- neutral Mg atom interacting with a neutral Lu atom in vacuum, lowest potential curve found, separated-atom asymptote set to zero: scalar-relativistic MP2 (remark: not checked against measurements) interaction potential at an internuclear distance of 2 Å 3.844 eV, interaction potential at an internuclear distance of 2.2 Å 2.206 eV, interaction potential at an internuclear distance of 2.4 Å 1.294 eV, interaction potential at an internuclear distance of 2.6 Å 0.685 eV, interaction potential at an internuclear distance of 2.8 Å 0.267 eV, interaction potential at an internuclear distance of 3 Å 0.095 eV
- amorphous In-Zn-O with In:Zn = 1:3, Zn atom (bonded to 4 O at 1.93 to 2.07 Å), no defects, quench #2: r2SCAN with semicore states (remark: such values missed their lab check; a learned potential made the glass) C_Q(⁶⁷Zn) 22.4 MHz
- single interstitial Li atom in a-SiO2, q = +1, cell-to-cell mean: RPA on r2SCAN's orbitals (remark: not checked against measurements; a learned potential made the glass; from 1 of 4 cells) Em − Em(r2SCAN) for migration 10 Å from the lowest site 0.04 eV
- clean (111) facet of Cu, reaction [C6H8]H* + RuO4 → [C6H8]ORuO2(OH)* at a full inhibitor layer of 1-hexyne (bound by BuCCH → C6H9* + ½ H2; 6.1 per nm²), cell footprint 1.48 nm², gas pressure set to 10 Pa: transition-state theory on r2SCAN+rVV10 (remark: not checked against measurements; an unconfirmed saddle; each molecule is taken to wait as the bound ion; the adsorbed precursor is ionized, so this holds only at about one per cell; with estimated vibrations) base-10 logarithm of the per-site net rate in s⁻¹ at 150 °C, assuming no competing reactions -2.8, base-10 logarithm of the per-site net rate in s⁻¹ at 250 °C, assuming no competing reactions -1.6, base-10 logarithm of the per-site net rate in s⁻¹ at 350 °C, assuming no competing reactions -1.5
- H/Si0.5Ge0.5(100)-(2×1) (two H per dimer, one on each atom), reaction Ge-H* + GeH4 → Ge-GeH3* + H2, cell footprint 1.22 nm², gas pressure set to 10 Pa: transition-state theory on optB88-vdW//r2SCAN+rVV10 (remark: r2SCAN+rVV10 missed its lab check on sticking probabilities; one random arrangement of the alloy) Arrhenius activation energy Ea with the adsorbed state as initial state, T = 250 °C 1.80 eV, log10 of the first-order rate constant for reaction of the adsorbed species, in s⁻¹, at 250 °C -5.1, log10 of the reverse rate constant in s⁻¹ at 250 °C -12.1, log10 of the reaction probability per surface collision at 250 °C -17.5
- reaction of the OH⁻ anion with SiH(GeH3)2–GeH3 (model compound for SiGe) that cleaves the Si–Ge linkage in water, 3 additional explicit water molecules, 1 M etchant, associative mechanism: ωB97M-V/SMD//B3LYP-D4 (remark: this method missed its lab check; no saddle was found, so a constrained structure stands in for it) ΔG of TS2 vs. separated reactants (Si–Ge cleavage, 25 °C) 37.7 kJ mol⁻¹
- neutral Si atom interacting with a neutral Au atom in vacuum, lowest potential curve found, separated-atom asymptote set to zero: scalar-relativistic LDA (remark: not checked against measurements) interaction potential at an internuclear distance of 2 Å -3.731 eV
- gaseous Cr(CO)5, name: pentacarbonylchromium: ωB97M-V//ωB97X-D3(BJ) (remark: far from the other functionals) vertical ionisation energy (VIE) 7.93 eV
- the gas-phase reaction [Cu(iPr-amd)]2 → 2 Cu(iPr-amd), iPr-amd: N,N'-diisopropylacetamidinato: a collision-limit estimate on r2SCAN-D4//PBE0-D3(BJ) (remark: not checked against measurements; the functionals disagree widely) log10 of the upper limit to the high-pressure-limit rate constant (s⁻¹) at 200 °C -28.2, log10 of the upper limit to the high-pressure-limit rate constant (s⁻¹) at 300 °C -19.4, log10 of the upper limit to the high-pressure-limit rate constant (s⁻¹) at 400 °C -13.3
- tetragonal SrTiO3 (I4/mcm), vacancy of Sr, charge -2, atom: Sr with 12 O at 2.66 to 2.90 Å, 3.9 Å from the defect: PBEsol ΔSCF on r2SCAN geometries (remark: such values missed their lab check, which had only other elements) Sr 3d core-level shift relative to the perfect crystal 0.12 eV
- an O vacancy holding one H in amorphous In-Ga-Zn oxide (In:Ga:Zn = 5:1:3), 10 sampled sites that can trap electrons, Fermi level at the conduction band minimum: HSE06 (relaxed in HSE06) (remark: a learned potential made the glass; not checked against measurements) proportion of sites with a stable charge of +1 100 %
- neutral Mo atom interacting with a neutral Sb atom in vacuum, lowest electronic state found, unrestricted calculation: scalar-relativistic r2SCAN twice the total spin projection (2S_z) at 1.5 Å 3, twice the total spin projection (2S_z) at 1.6 Å 3, twice the total spin projection (2S_z) at 1.8 Å 3, twice the total spin projection (2S_z) at 2 Å 3
- NO adlayer on the Al-terminated Al3Ta(110) surface, 1.4 nm² surface supercell: RPBE//rev-vdW-DF2 (remark: not checked against measurements; the surface itself rearranges; at best metastable in rev-vdW-DF2) average adsorption energy per adsorbate at a coverage of 5.7 nm⁻² (negative if bound) -1.62 eV
- Ge–H bond scission by HF2⁻(aq) in the SiGe model cluster Ge(SiH3)2F–H, reactants plus 3 explicit H2O, etchant conc. 1 M, direct non-adduct route: PBE0-D3(BJ)/SMD//B3LYP-D4 (remark: this method missed its lab check; the change with temperature is unreliable; ωB97M-V's barriers for Ge and SiGe are far above those from measured etch rates) log10(k_Eyring/s⁻¹) per bond at 80 °C with 1 mol/L etchant -6.3
- beta-Si3N4 (P63/m, No. 176), P at the N position, 6h N site, charge +1, 1 unpaired electron, no free-carrier scattering, 1e20 defects/cm³, averaged over directions: PBEsol (partly with r2SCAN force constants) + T-matrix and Boltzmann transport (remark: the same calculation in r2SCAN missed its lab check on dopants that give free carriers; the defect's scattering is probably a little low; leaves out scattering by the defect's spin or reorientation; this method makes the pure crystal's conductivity far too high; rough, as an atom is too loosely held to be harmonic) extra thermal resistivity at T = 300 K 9.7 m K/kW
- Al2Ti (Cmmm, No. 65), random vacancies on the Ti sublattice, 6.2 defects per 100 lattice sites, i.e. 19% of the Ti sublattice: r2SCAN on PBEsol geometries density of states at the Fermi level 0.46 states/(eV atom)